Computed values

Crystal & System & Functional & Remark & Result \\
\hline
substrate-free ZrO₂ film 6 cation layers thick, cut parallel to the (101) plane of the tetragonal P42/nmc crystal & indexed on a 3.6 × 3.6 × 5.2 Å cell, bare, doped with 1 La for Zr and 1 F for O per 45 Å² cell, dopants in the middle layers & LDA on r2SCAN+rVV10 geometries & not checked against measurements & solution energy (taking up hexagonal La2O3 and HF and giving off monoclinic ZrO2 and H2O) -0.780 eV per La; magnitude of the change on doping in the vacuum-level step 0.20 eV \\
freestanding Hf₀.₅Zr₀.₅O₂ membrane with (001) faces and 6 cation layers, derived from the antipolar orthorhombic Pbca polymorph & Miller indices for a 10.0 × 5.2 × 5.1 Å cell, alternating Hf and Zr planes, unpassivated, 2 La_Hf + 1 V_O per 53 Å² cell, dopants in the subsurface cation layer & r2SCAN+rVV10 & not checked against measurements & solution energy (taking up hexagonal La2O3 and giving off monoclinic HfO2) -0.237 eV per La; change on doping in the vacuum-level step (face near the dopants minus far face) 1.28 eV \\